compound	symmetry	system	method	remark	result
Sc6Pd4CuAg	I4/mmm	-	r2SCAN	-	volume 18 Å³ per atom
As3 Mg1 Rh6 Si1	#187	-	AM05	-	near-Fermi-level density of states (DOS, window half-width ≈ 0.4 eV) 0.467 states/eV per atom
C15 UIr$_{2}$	-	lanthanum substitutional on uranium, 1 in 8	PBEsol	-	energy of substitution -0.3 eV
Si2CN4	Pc	V substituting for Si, 1 in 8	HSE06	-	calculated largest gap near E$_{F}$ 2.514 eV; calculated gap between the highest occupied and lowest unoccupied levels 2.514 eV; total spin magnetic moment of the cell 1 Bohr magnetons
Ag1 Sc1 Se2	#19	(100) face, 6.0 Å film	PBEsol	-	calculated E$_{gap}$ 0.9 eV
Co1 Cu1 P2 Sr2	#187	(11$\bar{2}$0) face, 3.9 Å film	HSE06	-	magnetic moment 0.3 Bohr magnetons per atom
Cu4 Zn5	#139	-	r2SCAN	-	cell length a 7.942 Å; c 3.617 Å
N6 Ti1 V1 W4	#6	neutral carbon interstitial defect, 24-atom cell	HSE06	-	near-Fermi-level density of states (DOS, window half-width ≈ 0.4 eV) 0.281 states/eV per atom
Al1 Au1	#62	(100) face, 12.4 Å film	r2SCAN	-	work function 4.4 eV
TaMo3C2N2	P-6m2	-	PBEsol	-	lowest optical phonon frequency at Γ (imaginary shown as negative) 128.1 cm^-1
KCuC2	P4/mmm	-	PBEsol	-	calculated E$_{gap}$ 1.7 eV
Pd6B	C2/c	-	N12	-	near-Fermi-level density of states (DOS, window half-width ≈ 0.4 eV) 0.975 states/eV per atom
Al4 Ga2 P5 Se1	#8	far pair	PBEsol	-	defect–defect interaction energy (negative if attractive) 0.124 eV
Ba2 Cu2 Se5 Th1	#12	(010) face, 6.3 Å film	r2SCAN	-	γ$_{surf}$ 0.8 J/m²
ordered TiSi$_{0.75}$Ge$_{0.25}$	#10	neutral germanium vacancy, 32-atom cell	rMS-RPBEl	-	near-Fermi-level density of states (DOS, window half-width ≈ 0.4 eV) 0.630 states/eV per atom
Co4Pt3Pd	P4/mmm	Ga substituting for Co (next to 4 Co, 4 Pd and 4 Pt), 25% Ga	PBEsol+DMFT	-	maximum long-time d-shell magnetic moment in the paramagnetic phase 1.729 Bohr magnetons; largest instantaneous d-shell moment m$_{inst}$ 1.923 Bohr magnetons
As1 Sb2 Se2	#12	-	r²SCAN+D3(BJ)	-	density 5.988 g/cm³; average nearest-neighbor distance 2.569 Å; cell length a 11.12 Å; length of lattice vector b 4.031 Å; c 12.93 Å; angle between the a and c axes of the conventional cell 114.2 degrees
Ni3 Zn2 Zr1	#164	(10$\bar{1}$0) face, 10.8 Å film	r2SCAN	-	average nearest-neighbor distance 2.454 Å; film thickness measured between the outermost atomic centers 9.992 Å; minimum atomic pair distance r$_{min}$ 2.390 Å
C1 N2 Nb1 Ta2	#8	neutral carbon vacancy (next to 6 Ta), 36-atom cell, from the pure elements	r2SCAN	-	formation enthalpy 2.1 eV
Ag1 Cu4	#139	gold substitutional on copper (next to 12 Cu), 1 in 20	LDA	-	near-Fermi-level density of states (DOS, window half-width ≈ 0.4 eV) 0.278 states/eV per atom
Hf2 Mg1 O5	#63	-	PBEsol	-	m$_{e}$* 0.48 m_0
Mo2 Nb1 S1 Se5	#8	-	r²SCAN+D3(BJ)	-	mean bond length at the Mo site for 6-fold coordination 2.522 Å
N2 Nb1 Y1	#62	-	r2SCAN	-	cell length a 5.659 Å; length of lattice vector b 3.249 Å; c 10.96 Å; density 6.918 g/cm³; average nearest-neighbor distance 2.179 Å; minimum atomic pair distance r$_{min}$ 2.045 Å
Sc1 Zn2	#189	neutral scandium vacancy, 27-atom cell	r2SCAN	-	near-Fermi-level density of states (DOS, window half-width ≈ 0.4 eV) 0.573 states/eV per atom
Co1 Ni1 P2 Sr1	#119	-	PBEsol	-	near-Fermi-level density of states (DOS, window half-width ≈ 0.2 eV) 0.831 states/eV per atom; spin polarization P close to the Fermi level -10.85 %; Hill shear modulus 41.53 GPa; VRH-averaged elastic modulus E 107.4 GPa; C11 192.3 GPa; C12 37.12 GPa
Ba1 Pb3 S3 Se1	#139	-	SevenNet-0 (machine-learned potential)	-	volume 30 Å³ per atom
ordered Sr$_{0.5}$Ca$_{0.5}$Ga	#38	(110) face, 9.1 Å film	r2SCAN	doubtful: it includes the strain energy of another functional's geometry	γ$_{surf}$ 0.7 J/m²
L10 TaIr	-	niobium substitutional on tantalum, 25% Nb	r2SCAN	-	cell length a 2.870 Å; c 3.845 Å; average nearest-neighbor distance at the 12-coordinate dopant site 2.820 Å; per-atom volume change ΔV/V$_{0}$ 0.024 %
N2 Se1 Zr2	#194	germanium substitutional on nitrogen, 1 in 16	r2SCAN	-	energy of substitution 6.6 eV
Co1 Pt6 Sn1	#123	neutral tin vacancy, 32-atom cell	PBEsol+DMFT	-	maximum long-time d-shell magnetic moment in the paramagnetic phase 1.884 Bohr magnetons; largest instantaneous d-shell moment m$_{inst}$ 2.029 Bohr magnetons
InAlSe2	I4/mcm	-	HSE06	-	near-Fermi-level density of states (DOS, window half-width ≈ 0.2 eV) 0.054 states/eV per atom
P1 Rb12 Te11 Zn6	#1	-	TPSSh	-	calculated largest gap near E$_{F}$ 1.539 eV; calculated gap between the highest occupied and lowest unoccupied levels 1.206 eV; maximum atom-resolved spin moment 0.336 Bohr magnetons